Computed values

## clean (110) surface of tantalum, Cl atom (bonded to 3 Ta of the surface) of the adsorbed product of the step WCl5 → WCl4* + Cl*, surface concentration Γ = 0.81 nm⁻²
r2SCAN+rVV10 results
remark: the product may have lower forms
length of the shortest bond from chlorine to surface tantalum: 2.54 Å
max. Cl-Ta bond length (adsorbate-substrate): 2.61 Å
height above the topmost non-hydrogen atom of the adsorbate-free surface: 1.9 Å

## bare θ-TaN(0001), ending in Ta, Cl atom (bonded to 3 Ta of the surface; one of 2 alike) of reacted HfCl4 (split into Cl2Hf (on Ta) and 2 × Cl (on Ta)), coverage 1.12 per nm²
r2SCAN+rVV10 results
remark: the surface is metastable, as it has a lower form; other products may be lower
length of the shortest bond from chlorine to surface tantalum: 2.49 Å
max. Cl-Ta bond length (adsorbate-substrate): 2.57 Å
height above the topmost non-hydrogen atom of the adsorbate-free surface: 1.8 Å